Computed values

silicon (100)-(2×1) surface with one OH group and one hydrogen atom per dimer and the groups lined up on one side of the row, band of the Hf-O stretch of O bonded to Hf and Si (mixed with the motion of the slab's own bonds; one mode per cell) at the reacting site after the step O-H* + Hf(NEtMe)4 → O-Hf(NEtMe)3* + HNEtMe, cell area 1.2 nm² | rev-vdW-DF2 (remark: the product may have lower forms) | avg. bond length (stretching bonds): 1.970 angstrom
NiSi (space group Pnma), free-standing 0.84 nm thick (001) film, 12 atomic layers, both faces Si-terminated and cut 0.59 Å above the next Ni layer, with 5.9 O atoms/nm² adsorbed in an ordered layer on the top face | DFT-r2SCAN | density of states at the Fermi energy per conductor atom: 0.359 states/(eV atom)
α-cristobalite SiO2(101) with 4.9 single silanols per nm², O atom (in Cl3H2HfO3Sn; bonded to Sn and Hf; accepting an H bond from O) of the adsorbed product of the step Sn-O-H* + HfCl4 → Sn-O-HfCl3* + HCl (earlier: SnCl4 binds at O-H and loses Cl as HCl, then H2O replaces the grafted group's Cl with OH, releasing HCl (three times)), coverage 0.61 per nm² | r²SCAN ΔSCF on r²SCAN+rVV10 geometries (remark: its lab check passed, but had no case like this; the product may have lower forms) | E$_{B}$(O 1s) (adsorbate-free surface E$_{vac}$ = 0, calibrated to one experimental line): 536.73 eV | O 1s binding energy shift relative to the substrate peak: -1.24 eV | ΔBE_initial(O 1s) vs. substrate peak: -0.06 eV | relaxation contribution to the O 1s chemical shift with respect to the substrate peak: -1.18 eV
the reaction 1/2 [RhCl(CO)2]2(g) + 1/2 H2O(g) → Rh(s) + 1/2 CO2(g) + 3/2 CO(g) + HCl(g) | optB88-vdW//rev-vdW-DF2 (remark: this method missed its lab check, putting depositions too far uphill) | reaction energy (electronic): 1.25 eV | Δ$_{r}$G at 200 °C, p$_{i}$ = 1 bar for every gas: -0.18 eV | Δ$_{r}$G at 300 °C, p$_{i}$ = 1 bar for every gas: -0.44 eV | Δ$_{r}$G at 400 °C, p$_{i}$ = 1 bar for every gas: -0.70 eV
ScPtZn (space group Cmcm, #63), relaxed using the r2SCAN functional, a the shortest axis and b the longest | HSE06 + Boltzmann transport with a constant mean free path (remark: the same calculation in r2SCAN missed its lab check; a component's sign depends on the scattering that is assumed) | initial slope dρ_H/dB of the ordinary Hall resistivity for B ∥ a at 295 K (negative if electron-like): 0.616 ×10⁻¹⁰ m³/C | ordinary Hall coefficient R$_{0}$ at 295 K in a weak field parallel to b (negative for electron-like carriers): 0.793 ×10⁻¹⁰ m³/C | weak-field ordinary Hall constant at 295 K for a c-axis field (positive if hole-like): 0.510 ×10⁻¹⁰ m³/C | direction-averaged initial slope dρ_H/dB of the ordinary Hall resistivity at 295 K (negative if electron-like): 0.640 ×10⁻¹⁰ m³/C
amorphous InGaZnO4 of low density (5.24 g/cm³), O atom (bonded to 2 In and 1 Ga; 3.69 Å from the defect) at interstitial H (charge -1; as a hydroxyl; nearest metals Zn at 2.5 Å, In at 2.5 Å, In at 2.6 Å, Zn at 2.6 Å and In at 3.6 Å) | LAK on r²SCAN geometries (remark: such values missed their lab check; a learned potential made the glass; metals trap two of the electrons, and in HSE06 such forms are almost never as stable as charge +1; includes a lasting rearrangement of the glass) | C_Q(¹⁷O): 5.42 MHz
clean Mo(110) surface after uptake of 3.6 S atoms/nm², reaction S(g) → S(surface), 0.84 nm² surface cell | RPBE//r²SCAN+rVV10 (remark: r2SCAN+rVV10 missed its lab check) | cumulative average reaction energy up to this coverage, starting from zero: -5.75 eV
Ni solute atom in the Σ9 (221)/[1$\bar{1}$0] symmetric tilt GB of face-centred cubic Ag, substitutional at the most compressed Ag site, one solute per 0.76 nm² | DFT-r2SCAN (remark: this method missed its lab check) | segregation energy from substitutional solution in bulk silver (negative when the solute is bound): -0.01 eV
Ce-doped InGaZnO$_{4}$ (R3m, 25% of In sites substituted, 3.1×10²¹ cm⁻³), crystalline, Ga and Zn in distinct layers, ordered neutral dopants, lattice constants fixed at pristine r2SCAN values, SOC neglected | DFT-r2SCAN (remark: the same calculation in HSE06 missed its lab check; dopant states pin the Fermi level, so the carrier count is an estimate) | theoretical doping-induced change in the separation of the host-like conduction and valence band edges: 0.300 eV
Ru(10$\bar{1}$1)-adsorbed Ru(CH$_{3}$C(CH)C(CH$_{2}$)CH$_{3}$)(CO)$_{3}$ | rev-vdW-DF2 (remark: some starts fell apart, so it may be short-lived) | minimum Ru(ads)-Ru(surf) bond distance: 2.71 angstrom | d(C_ads–Ru_surf), shortest: 2.04 angstrom | d(H_ads–Ru_surf), shortest: 1.98 angstrom | d(O_ads–Ru_surf), shortest: 2.26 angstrom | maximum Ru-C bond length within the adsorbate: 2.28 angstrom | C–H bond distance in the adsorbate: 1.16 angstrom
gaseous SnCl(OMe), name: chloro(methoxo)tin | r²SCAN-D4//ωB97X-D3(BJ) (remark: not checked against measurements) | vertical IP: 9.65 eV | adiabatic ionization energy (AIE): 9.18 eV | EA_v: 0.86 eV | adiabatic electron affinity (EA_a): 1.15 eV | negative-ion vertical detachment energy: 1.43 eV
beta-Si3N4 (space group P63/m), Si on N's site next to interstitial H, charge 0, on the N site with 3 Si at 1.73 to 1.74 Å | DFT-r2SCAN (remark: such values missed their lab check) | initial-state ΔBE(N 1s) vs. defect-free crystal (single atom at r = 4.8 Å from defect center): 0.47 eV
the gas-phase ion-pair formation e⁻ + ZnEt(SiMe3) → ZnEt⁻ + SiMe3⁺ + e⁻ | ωB97M-V//ωB97X-D3(BJ) (remark: not checked against measurements) | thermodynamic threshold energy at 0 K: 8.17 eV
gaseous RhCp(CO)(CNMe), CNMe: methyl isocyanide | PBE0-D3(BJ) | dipole moment μ: 4.02 D | highest occupied molecular orbital eigenvalue, ε$_{HOMO}$: -5.25 eV | theoretical energy difference between the LUMO and the HOMO: 4.85 eV | ZPVE: 368.1 kJ mol⁻¹ | S°(298 K): 470 J/(mol K) | harmonic wavenumber of the strongest infrared band: 2272 cm-1
pseudomorphic Fe on Rh(100), 3 monolayers | r²SCAN+rVV10 | vacuum level relative to the Fermi level: 4.22 eV | d$_{min}$ between first-ML atoms and substrate Rh: 2.57 angstrom | Bader atomic charge averaged over the first layer: 0.30 e | abs(μ$_{spin}$) per atom (Hirshfeld, top layer): 3.18 μB | top-layer ε$_{d}$ relative to E$_{F}$: -1.58 eV
Mo adatom on Pd(100) | r²SCAN+rVV10 (remark: this method missed its lab check on metal adatoms; the adatom is metastable, as it's lower once it enters or rearranges the surface; functionals disagree on its spin; the slab's magnetism may be an artefact) | adsorption energy relative to the free atom (negative = bound): -4.578 eV
Si$_{0.5}$Ge$_{0.5}$(100)-(2×1) with the dangling bond of every dimer atom saturated by one H, N atom (in C2H6N; bonded to 2 C, and to Si of the surface) of reacted Sn(NMe2)4 (split into C6H18N3Sn (on Ge) and C2H6N (on Si)), areal coverage of 0.82 per square nanometer | PBEsol ΔSCF on r²SCAN+rVV10 geometries (remark: not checked against measurements; one random arrangement of the alloy; other products may be lower) | nitrogen 1s binding energy minus that of nitrogen bonded to 2 carbon atoms and one tin atom in gaseous Sn(NMe2)4: -0.66 eV
substrate-free HfO$_{2}$ film 5 cation layers thick, cut parallel to the (111) plane of the non-polar Pbcn crystal, Miller indices referred to a 4.9 × 5.7 × 5.2 Å cell, under +1.5% biaxial strain, clean surfaces | one-shot HSE06 on r²SCAN+rVV10 orbitals and geometries (remark: not checked against measurements; the k-mesh can miss a band edge) | bulk-referenced electron affinity (average of the two surfaces): 2.05 eV
amorphous In-Ga-Zn-O (In:Ga:Zn = 5:1:6), Zn atom (neighbours O at 1.94, 1.95, 1.97 and 2.00 Å; nearest metal Zn at 2.85 Å; 3.74 Å from the defect) at interstitial H (charge +1; as a hydroxyl; nearest metals Zn at 2.5 Å, Zn at 2.6 Å, In at 2.7 Å, In at 3.0 Å and Zn at 3.3 Å) | r²SCAN ΔSCF (remark: not checked against measurements; a learned potential made the glass; without the cell's charged background, about 0.2 eV higher per unit of positive charge) | Zn 2p chemical shift in binding energy, referenced to the average of all Zn sites in the defect-free film: -0.54 eV
h-BN-like GaN with 33.3% Y substitution on the cation sublattice, layers constrained to be planar, epitaxially strained to the (0001) plane of the wurtzite phase at -1% biaxial strain, single Ga$_{32}$Y$_{16}$N$_{48}$ SQS | r²SCAN+rVV10 (remark: not checked against measurements) | lattice constant a: 3.364 angstrom | unit-cell edge c: 5.344 angstrom
isolated system of one neutral xenon atom and one neutral lutetium atom, lowest-energy state found, with respect to the isolated atoms | scalar-relativistic CCSD(T) (remark: not checked against measurements) | interaction energy ΔE$_{int}$ at 0.4 Å: 8311.9 eV | interaction energy ΔE$_{int}$ at 0.8 Å: 750.6 eV | interaction energy ΔE$_{int}$ at 0.9 Å: 468.2 eV | interaction energy ΔE$_{int}$ at 1 Å: 305.1 eV | interaction energy ΔE$_{int}$ at 1.1 Å: 204.1 eV | interaction energy ΔE$_{int}$ at 1.2 Å: 138.4 eV
Be-substituted ZnO in the zinc blende structure, with a Be cation site fraction of 33.3%, σ = 0, single SQS configuration, Zn$_{32}$Be$_{16}$O$_{48}$ | DFT-PBEsol (remark: not checked against measurements) | lattice constant a: 4.289 angstrom
gaseous CoF2Cl⁺, sextet, cation of: chlorodifluorocobalt | ωB97M-V//ωB97X-D3(BJ) (remark: the quartet is spin-contaminated, so the true gap may differ much; a ground state's spin is unsure) | E$_{elec}$(S = 3/2) − E$_{elec}$(S = 5/2): 0.05 eV
clean α-Al$_{2}$O$_{3}$(0001) surface, Cl atom (bonded to Ti, and to Al of the surface; Cl-Ti 2.47 Å, Cl-surface Al 2.27 Å) of intact adsorbed TiCl4, areal coverage of 0.73 per square nanometer | PBEsol ΔSCF on r²SCAN+rVV10 geometries (remark: not checked against measurements; partly dissociated, with a bond stretched by over 18%) | ΔE$_{B}$(Cl 2p3/2) relative to Ti-bonded Cl in TiCl$_{4}$ gas: -1.21 eV
the gas-phase dissociative ionization e⁻ + 1,4-C6H4(NH2)2 → C6H6N⁺ (SMILES Nc1cc[c]cc1) + NH2 + 2 e⁻, parent molecule: 1,4-diaminobenzene | PBE0-D3(BJ)//ωB97X-D3(BJ) | thermodynamic threshold energy at 0 K: 11.87 eV
gas-phase dissociative electron attachment e⁻ + SiH3CH2SiH2Me → SiH2Me + CH2SiH3⁻, parent molecule: 1,3-disilabutane | B2GP-PLYP-D3(BJ)//ωB97X-D3(BJ) (remark: not checked against measurements) | thermodynamic threshold energy at 0 K: 2.83 eV
third transition state in the aqueous cleavage of the Si-O bond of SiH2(OSiH3)-OSiH3 (a cluster model of hydrogen silsesquioxane) by HF with H3O⁺, 3 further explicit waters, etchant at 1 mol/L, its parts already together, associative path; at this point: Si-O breaks and 3 H transfers | B3LYP-D4/C-PCM | distance between the central Si and the leaving O: 1.802 angstrom | magnitude of the imaginary wavenumber: 568 cm-1
the gas-phase dissociative electron attachment e⁻ + GaCl2(OSiMe3) → GaCl(OSiMe3)⁻ + Cl | ωB97M-V//ωB97X-D3(BJ) (remark: not checked against measurements) | thermodynamic threshold energy at 0 K: 1.27 eV
transition state for the gas-phase silylation reaction TaI$_{5}$ + SiH$_{4}$ → Ta(SiH$_{3}$)I$_{4}$ + HI, along the singlet reaction coordinate | ωB97X-D3(BJ) | Ta-I distance (breaking bond): 3.66 angstrom | Mayer bond order of the scissile tantalum–iodine bond: 0.25 | H-Si distance (breaking bond): 2.14 angstrom | Mayer bond order of the scissile hydrogen–silicon bond: 0.06 | forming Ta–Si bond length: 2.64 angstrom | Mayer bond order of the forming Ta-Si bond: 0.90
native copper oxide modeled as Cu$_{2}$O(100) with 5.6 bridging OH nm⁻², reaction H2 → H* + H*, 1.43 nm² supercell | optB88-vdW//r²SCAN+rVV10 (remark: not checked against measurements) | reaction energy before product desorption, relative to the separated reactants: 0.14 eV
step HCl* + O* → OH* + Cl* on the (111) facet of Cu | r²SCAN+rVV10//rev-vdW-DF2 (remark: the same calculation in rev-vdW-DF2 missed its lab check; the top lies below the separated reactants or products) | E$_{act}$ vs. separately adsorbed reactants: -0.05 eV
amorphous In-Ga-Zn oxide (In:Ga:Zn = 1:3:2), O atom (bonded to 3 Ga and 1 Zn; 2.67 Å from the defect) at an O vacancy holding one H (charge -1; as H on metal; the missing O was bonded to 1 Ga and 3 Zn; nearest metals Ga at 1.6 Å, Zn at 1.6 Å, Ga at 2.0 Å, Ga at 3.2 Å and Ga at 3.3 Å) | HSE06 on r²SCAN geometries (remark: such values missed their lab check; a learned potential made the glass; it may ionize in a larger cell; metals trap two of the electrons, and in HSE06 such forms are almost never as stable as charge +1) | C_Q(¹⁷O): -2.35 MHz